Simulation summary

r2SCAN meta-GGA gives MnBe2P2 (Pnnm) a shear modulus G of 66 GPa and an elastic modulus of 156 GPa.
r2SCAN meta-GGA predicts that La4Si3O12 (I-43d) has a shear modulus G of 49 GPa and an elastic modulus of 118 GPa.
r2SCAN meta-GGA predicts that the sodium scandium niobium oxide Na$_{26}$ScNb$_{7}$O$_{32}$ (P1) has a shear modulus G of 37 GPa and an elastic modulus of 95 GPa.
r²SCAN+U predicts that Ti$_{5}$PtO$_{12}$ (P2/c) has a shear modulus G of 99 GPa and an elastic modulus of 259 GPa.
r2SCAN meta-GGA gives Ag$_{9}$Ru$_{10}$Zr$_{5}$MgSc$_{10}$ (I4) a shear modulus G of 60 GPa and an elastic modulus of 156 GPa.
r2SCAN meta-GGA predicts that Mg6B14O25(PO4)Cl (F23) has a shear modulus G of 92 GPa and an elastic modulus of 229 GPa.
r2SCAN meta-GGA gives Hf$_{3}$CaN$_{4}$ (R$\bar{3}$m) a shear modulus G of 161 GPa and an elastic modulus of 390 GPa.
r2SCAN meta-GGA predicts that HfAlO$_{3}$F (Pc) has a shear modulus G of 77 GPa and an elastic modulus of 199 GPa.
r2SCAN meta-GGA predicts that ScSeS (C2/m) has a shear modulus G of 34 GPa and an elastic modulus of 89 GPa.
r2SCAN meta-GGA predicts that Ba4LaBiSe4 (I4/m) has a shear modulus G of 23 GPa and an elastic modulus of 59 GPa.
r2SCAN meta-GGA gives TcMn$_{15}$N$_{16}$ (Im$\bar{3}$m) a shear modulus G of 123 GPa and an elastic modulus of 311 GPa.
r²SCAN+rVV10 predicts that LaLi$_{4}$Na$_{2}$Sb$_{2}$As (R3m) has a shear modulus G of 34 GPa and an elastic modulus of 79 GPa.
r2SCAN meta-GGA gives Ru$_{3}$Ta (P$\bar{6}$m2) a shear modulus G of 60 GPa and an elastic modulus of 169 GPa.
DFT (PBEsol) predicts that Bi6Cu5O12 (P-1) has a shear modulus G of 22 GPa and an elastic modulus of 58 GPa.
r2SCAN meta-GGA gives Ca$_{6}$Te$_{2}$O$_{13}$ (P1) a shear modulus G of 50 GPa and an elastic modulus of 128 GPa.
r2SCAN meta-GGA gives CrTbSi (Pnma) a shear modulus G of 55 GPa and an elastic modulus of 135 GPa.
r²SCAN+rVV10 gives BiSr$_{2}$Li$_{3}$ (R$\bar{3}$m) a shear modulus G of 11 GPa and an elastic modulus of 29 GPa.
r2SCAN meta-GGA predicts that Nb4MnGaSi2 (I4/mcm) has a shear modulus G of 83 GPa and an elastic modulus of 215 GPa.
r²SCAN+rVV10 gives PtSeS (P3m1) a shear modulus G of 34 GPa and an elastic modulus of 82 GPa.
r2SCAN meta-GGA gives Y$_{3}$CBi (Cmmm) a shear modulus G of 46 GPa and an elastic modulus of 113 GPa.
r²SCAN+rVV10 predicts that Zn$_{2}$Mg$_{7}$As$_{2}$Te$_{6}$ (P$\bar{3}$m1) has a shear modulus G of 28 GPa and an elastic modulus of 72 GPa.
r2SCAN meta-GGA predicts that Ti$_{12}$Si$_{17}$As$_{7}$ (Amm2) has a shear modulus G of 107 GPa and an elastic modulus of 253 GPa.
r²SCAN+rVV10 gives SnZnRhLi (F$\bar{4}$3m) a shear modulus G of 37 GPa and an elastic modulus of 101 GPa.
DFT (PBEsol) gives GeWO$_{4}$ (P2$_{1}$/c) a shear modulus G of 36 GPa and an elastic modulus of 90 GPa.
r2SCAN meta-GGA predicts that NbHfS$_{3}$ (C2/m) has a shear modulus G of 54 GPa and an elastic modulus of 128 GPa.
r2SCAN meta-GGA gives Hf$_{16}$C$_{15}$ (R$\bar{3}$m) a shear modulus G of 185 GPa and an elastic modulus of 439 GPa.
r²SCAN+rVV10 predicts that MgSc2HfTe6 (P-31m) has a shear modulus G of 22 GPa and an elastic modulus of 55 GPa.
r²SCAN+rVV10 gives Hf$_{2}$Se$_{3}$ (P6$_{3}$/mmc) a shear modulus G of 23 GPa and an elastic modulus of 58 GPa.
r²SCAN+rVV10 gives ZnBe2S3 (Cmc21) a shear modulus G of 55 GPa and an elastic modulus of 138 GPa.
r²SCAN+D4 gives ZrCl$_{2}$ (P6$_{3}$/mmc) a shear modulus G of 21 GPa and an elastic modulus of 53 GPa.
r2SCAN meta-GGA gives BeLa$_{2}$B$_{7}$ (Pmc2$_{1}$) a shear modulus G of 129 GPa and an elastic modulus of 297 GPa.
r2SCAN meta-GGA gives Dy3Ni6Si2 (Im-3m) a shear modulus G of 75 GPa and an elastic modulus of 190 GPa.